Simulation summary

LaIrSn2 in Immm, orthorhombic; r²SCAN; unscreened Drude ħω_p: 2.76 eV; minimum unscreened plasma energy over polarizations: 1.75 eV; ħω of the lowest plasmon: 13.93 eV; fraction of incident sunlight absorbed by an opaque specimen: 51 %; visible light transmission (VLT) through a 10 nm film: 28 %; bandwidth of hyperbolic dispersion: 0.00 eV